First-principles data

| compound | symmetry | case | functional | remark | result |
|---|---|---|---|---|---|
| FeAl2Ge | P6_3/mmc | - | DFT (r2SCAN) | - | density 5.47 g/cm³; energy above competing phases 116 meV/atom; cohesive energy 4.00 eV/atom; states at Fermi level 0.35 per eV per atom |
| Co2HfGe | Fm-3m | (210)-oriented surface | DFT (r2SCAN) | - | work function 3.94 eV |
| NiNbF8 | P-1 | - | r²SCAN+U+rVV10 | the magnetic order is undecided | magnetic moment 0.10 μB per atom |
| NaAgFe2S4 | I-4 | - | DFT (r2SCAN) | - | density 3.55 g/cm³; energy above competing phases 9 meV/atom; cohesive energy 3.81 eV/atom |